Crystal	Symmetry	Theory	Remark	Electron band mass [m_e]
BaSrSi4	F-43m	r²SCAN	-	0.19
Mg3BN3	P4/mmm	MS0	-	0.30
Sr2Bi2S5	C2/m	GGA-PBEsol	-	0.36
ScSi2TaO8	I-4m2	HSE	-	1.72
CdZnGeSe4	I-4	GGA-PBEsol	-	0.11
RbCrTeS	Cm	GGA-PBEsol	doubtful	0.40
BaTa2Se6	P-31m	r²SCAN	doubtful	0.81
PbZn2HgSe2Te2	Cm	r²SCAN	-	0.43
Co2SbAsS2	P2_1	MS1	-	2.37
Na3LiBe2S4	Cm	GGA-PBEsol	-	0.34
InGaAl4N3P3	Cm	r²SCAN	-	0.26
HgTl2SnBr4	C2/m	r²SCAN	-	0.31